{"compound": "amorphous In-Ga-Zn oxide (In:Ga:Zn = 1:3:6)", "system": "Zn atom (bonded to 4 O; 2.55 Å from the defect) at interstitial H (charge -1; as a hydroxyl; nearest metals Zn at 2.4 Å, Ga at 2.4 Å, Zn at 2.5 Å, Zn at 2.6 Å and Ga at 2.6 Å)", "method": "HSE06 on r²SCAN geometries", "remark": "such values missed their lab check; a learned potential made the glass; metals trap two of the electrons, and in HSE06 such forms are almost never as stable as charge +1; includes a lasting rearrangement of the glass", "quadrupole coupling C_Q of ⁶⁷Zn [MHz]": -15.0}
{"compound": "a-GaZnO (Ga:Zn = 1:5)", "system": "Zn atom (bonded to 5 O; 3.72 Å from the defect) at an O vacancy (charge 0; the missing O was bonded to 1 Ga and 3 Zn; nearest metals Zn at 1.5 Å, Zn at 1.6 Å, Zn at 1.6 Å, Ga at 2.6 Å and Zn at 3.2 Å)", "method": "HSE06 on r²SCAN geometries", "remark": "such values missed their lab check; a learned potential made the glass", "quadrupole coupling C_Q of ⁶⁷Zn [MHz]": -9.2}
{"compound": "a-InZnO (In:Zn = 1:2)", "system": "Zn atom (bonded to 4 O; 3.83 Å from the defect) at an O vacancy (charge +2; the missing O was bonded to 3 In and 1 Zn; nearest metals In at 2.2 Å, Zn at 2.2 Å, In at 2.5 Å, In at 2.5 Å and Zn at 3.2 Å)", "method": "LAK on r²SCAN geometries", "remark": "such values missed their lab check; a learned potential made the glass; includes a lasting rearrangement of the glass", "quadrupole coupling C_Q of ⁶⁷Zn [MHz]": 21.2}
{"compound": "a-InGaZnO (In:Ga:Zn = 2:1:3)", "system": "Zn atom (bonded to 4 O at 1.85 to 2.09 Å), defect-free, quenched sample 5", "method": "r²SCAN with semicore states", "remark": "such values missed their lab check; a learned potential made the glass", "quadrupole coupling C_Q of ⁶⁷Zn [MHz]": -31.9}
{"compound": "a-InGaZnO (In:Ga:Zn = 1:2:1)", "system": "Zn atom (neighbours O at 1.91, 1.96, 2.04 and 2.05 Å; nearest metal Ga at 2.98 Å; 2.41 Å from the defect) at interstitial H (charge +1; as a hydroxyl; nearest metals Zn at 2.4 Å, Ga at 2.5 Å, In at 2.7 Å, Zn at 2.8 Å and Zn at 2.9 Å)", "method": "HSE06 on r²SCAN geometries", "remark": "such values missed their lab check; a learned potential made the glass", "quadrupole coupling C_Q of ⁶⁷Zn [MHz]": 27.0, "field-gradient asymmetry η": 0.48}
{"compound": "a-InGaZnO (In:Ga:Zn = 1:3:2)", "system": "Zn atom (bonded to 4 O; 2.42 Å from the defect) at interstitial H (charge -1; as a hydroxyl; nearest metals Zn at 2.3 Å, Zn at 2.4 Å, Ga at 2.6 Å, In at 2.6 Å and In at 3.0 Å)", "method": "r2SCAN", "remark": "such values missed their lab check; a learned potential made the glass; metals trap two of the electrons, and in HSE06 such forms are almost never as stable as charge +1", "quadrupole coupling C_Q of ⁶⁷Zn [MHz]": -33.1, "field-gradient asymmetry η": 0.79}
{"compound": "a-InGaZnO (In:Ga:Zn = 2:1:2)", "system": "Zn atom (bonded to 4 O; 3.80 Å from the defect) at interstitial H (charge -1; as H on metal; nearest metals Zn at 1.6 Å, In at 1.9 Å, Ga at 3.4 Å, Zn at 3.5 Å and Zn at 3.5 Å)", "method": "HSE06 on r²SCAN geometries", "remark": "such values missed their lab check; a learned potential made the glass; usually not the lowest form at this charge", "quadrupole coupling C_Q of ⁶⁷Zn [MHz]": 18.6}
{"compound": "a-InGaZnO (In:Ga:Zn = 1:1:4)", "system": "Zn atom (bonded to 4 O; 4.00 Å from the defect) at interstitial H (charge -1; as H on metal; nearest metals Zn at 1.6 Å, Zn at 1.7 Å, In at 2.9 Å, In at 2.9 Å and Zn at 3.0 Å)", "method": "LAK on r²SCAN geometries", "remark": "such values missed their lab check; a learned potential made the glass; usually not the lowest form at this charge", "quadrupole coupling C_Q of ⁶⁷Zn [MHz]": 44.0}
{"compound": "amorphous Ga-Zn oxide (Ga:Zn = 1:1)", "system": "Zn atom (bonded to 4 O; 3.80 Å from the defect) at interstitial H (charge -1; as H on metal; nearest metals Zn at 1.6 Å, Zn at 1.8 Å, Ga at 3.1 Å, Ga at 3.2 Å and Zn at 3.3 Å)", "method": "r2SCAN", "remark": "such values missed their lab check; a learned potential made the glass; usually not the lowest form at this charge", "quadrupole coupling C_Q of ⁶⁷Zn [MHz]": 22.0, "field-gradient asymmetry η": 0.27}
{"compound": "amorphous In-Ga-Zn oxide (In:Ga:Zn = 1:4:1)", "system": "Zn atom (bonded to 4 O; to 5 O without the defect; 2.21 Å from the defect) at an O vacancy holding one H (charge +1; as H on metal; the missing O was bonded to 1 In, 1 Ga and 1 Zn; nearest metals Ga at 1.9 Å, In at 2.2 Å, Zn at 2.2 Å, Ga at 3.4 Å and Ga at 3.6 Å)", "method": "LAK on r²SCAN geometries", "remark": "such values missed their lab check; a learned potential made the glass", "quadrupole coupling C_Q of ⁶⁷Zn [MHz]": -9.9}
{"compound": "amorphous InGaZnO₄", "system": "Zn atom (neighbours O at 1.83, 1.86 and 1.91 Å; nearest metal Ga at 2.94 Å; 2.4 Å from the defect) at an O vacancy (charge +2; the missing O was bonded to 4 Zn; nearest metals Zn at 2.3 Å, Zn at 2.4 Å, Zn at 2.4 Å, Zn at 3.3 Å and Zn at 3.4 Å)", "method": "LAK on r²SCAN geometries", "remark": "such values missed their lab check; a learned potential made the glass", "quadrupole coupling C_Q of ⁶⁷Zn [MHz]": 57.2, "field-gradient asymmetry η": 0.32}
{"compound": "amorphous In-Zn oxide (In:Zn = 1:5)", "system": "Zn atom (bonded to 4 O at 1.92 to 2.00 Å) (the higher in coupling of 2 such), defect-free, quenched sample 5", "method": "r²SCAN with semicore states", "remark": "such values missed their lab check; a learned potential made the glass", "quadrupole coupling C_Q of ⁶⁷Zn [MHz]": 12.9}
{"compound": "a-GaZnO (Ga:Zn = 2:1)", "system": "Zn atom (bonded to 4 O; 3.74 Å from the defect) at an O vacancy holding two H (charge 0; as two H on metals; the missing O was bonded to 2 Ga and 2 Zn; nearest metals Zn at 1.7 Å, Ga at 2.0 Å, Ga at 2.2 Å, Zn at 2.4 Å and Zn at 3.5 Å)", "method": "r2SCAN", "remark": "such values missed their lab check; a learned potential made the glass; the sign means little, as η is near 1", "quadrupole coupling C_Q of ⁶⁷Zn [MHz]": 17.0, "field-gradient asymmetry η": 0.90}
{"compound": "a-GaZnO (Ga:Zn = 1:2)", "system": "Zn atom (bonded to 5 O at 1.94 to 2.31 Å), defect-free, quenched sample 3", "method": "r²SCAN with semicore states", "remark": "such values missed their lab check; a learned potential made the glass; the sign means little, as η is near 1", "quadrupole coupling C_Q of ⁶⁷Zn [MHz]": -20.4}
{"compound": "a-InGaZnO (In:Ga:Zn = 5:1:6)", "system": "Zn atom (bonded to 4 O; 2.46 Å from the defect) at interstitial H (charge -1; as a hydroxyl; nearest metals Zn at 2.5 Å, Zn at 2.6 Å, Ga at 2.7 Å, In at 2.7 Å and In at 2.8 Å)", "method": "LAK on r²SCAN geometries", "remark": "such values missed their lab check; a learned potential made the glass; it may ionize in a larger cell; metals trap two of the electrons, and in HSE06 such forms are almost never as stable as charge +1; includes a lasting rearrangement of the glass", "quadrupole coupling C_Q of ⁶⁷Zn [MHz]": 30.3}
{"compound": "amorphous In-Ga-Zn oxide (In:Ga:Zn = 3:2:1)", "system": "Zn atom (bonded to 6 O at 2.08 to 2.47 Å), defect-free, quenched sample 5", "method": "LAK on r²SCAN geometries", "remark": "such values missed their lab check; a learned potential made the glass", "quadrupole coupling C_Q of ⁶⁷Zn [MHz]": 20.7}
{"compound": "amorphous In-Zn oxide (In:Zn = 2:1)", "system": "Zn atom (bonded to 4 O; 3.78 Å from the defect) (the lower in coupling of 2 such) at an O vacancy (charge +2; the missing O was bonded to 3 In; nearest metals In at 2.0 Å, In at 2.3 Å, Zn at 3.3 Å, In at 3.3 Å and In at 3.6 Å)", "method": "LAK on r²SCAN geometries", "remark": "such values missed their lab check; a learned potential made the glass; the structure isn't a minimum in HSE06; includes a lasting rearrangement of the glass", "quadrupole coupling C_Q of ⁶⁷Zn [MHz]": -25.4}
{"compound": "amorphous In-Ga-Zn oxide (In:Ga:Zn = 1:1:2)", "system": "Zn atom (bonded to 4 O; 2.99 Å from the defect) at interstitial H (charge -1; as a hydroxyl; nearest metals Zn at 2.2 Å, In at 2.4 Å, Zn at 2.4 Å, Zn at 2.7 Å and Zn at 3.0 Å)", "method": "HSE06 on r²SCAN geometries", "remark": "such values missed their lab check; a learned potential made the glass; it may ionize in a larger cell; metals trap two of the electrons, and in HSE06 such forms are almost never as stable as charge +1; the sign means little, as η is near 1", "quadrupole coupling C_Q of ⁶⁷Zn [MHz]": -19.2}
{"compound": "a-InZnO (In:Zn = 1:1)", "system": "Zn atom (bonded to 4 O at 1.91 to 2.30 Å), defect-free, quenched sample 5", "method": "r²SCAN with semicore states", "remark": "such values missed their lab check; a learned potential made the glass", "quadrupole coupling C_Q of ⁶⁷Zn [MHz]": 37.3}
{"compound": "a-InZnO (In:Zn = 1:3)", "system": "Zn atom (bonded to 4 O; 3.45 Å from the defect) at interstitial H (charge -1; as a hydroxyl; nearest metals Zn at 2.3 Å, Zn at 2.4 Å, Zn at 2.5 Å, Zn at 2.5 Å and Zn at 2.5 Å)", "method": "r2SCAN", "remark": "such values missed their lab check; a learned potential made the glass; it may ionize in a larger cell; metals trap two of the electrons, and in HSE06 such forms are almost never as stable as charge +1", "quadrupole coupling C_Q of ⁶⁷Zn [MHz]": 17.5, "field-gradient asymmetry η": 0.36}
{"compound": "a-InGaZnO (In:Ga:Zn = 3:1:1)", "system": "Zn atom (bonded to 4 O; 2.84 Å from the defect) at an O vacancy with one H 2.9 Å away (charge -1; as H on metal; the missing O was bonded to 2 In, 1 Ga and 1 Zn; the metals nearest to the vacant site are In at 1.4 Å, Ga at 1.7 Å, In at 2.5 Å, Zn at 2.5 Å and In at 3.6 Å)", "method": "LAK on r²SCAN geometries", "remark": "such values missed their lab check; a learned potential made the glass; metals trap two of the electrons, and in HSE06 such forms are almost never as stable as charge +1", "quadrupole coupling C_Q of ⁶⁷Zn [MHz]": -26.2}
{"compound": "amorphous In-Ga-Zn oxide (In:Ga:Zn = 5:1:3)", "system": "Zn atom (bonded to 4 O; 3.16 Å from the defect) at an O vacancy with one H 3.0 Å away (charge -1; as H on metal; the missing O was bonded to 1 Ga and 2 Zn; the metals nearest to the vacant site are Ga at 1.6 Å, Zn at 1.7 Å, Zn at 2.0 Å, Zn at 3.0 Å and Zn at 3.2 Å)", "method": "HSE06 on r²SCAN geometries", "remark": "such values missed their lab check; a learned potential made the glass; it may ionize in a larger cell; metals trap two of the electrons, and in HSE06 such forms are almost never as stable as charge +1", "quadrupole coupling C_Q of ⁶⁷Zn [MHz]": 26.9}
{"compound": "a-InGaZnO (In:Ga:Zn = 2:3:1)", "system": "Zn atom (bonded to 4 O; 3.26 Å from the defect) at an O vacancy holding one H (charge +1; as H on metal; the missing O was bonded to 2 In and 1 Ga; nearest metals Ga at 1.9 Å, In at 1.9 Å, In at 2.5 Å, Ga at 2.9 Å and Zn at 3.0 Å)", "method": "LAK on r²SCAN geometries", "remark": "such values missed their lab check; a learned potential made the glass; the sign means little, as η is near 1", "quadrupole coupling C_Q of ⁶⁷Zn [MHz]": 5.4}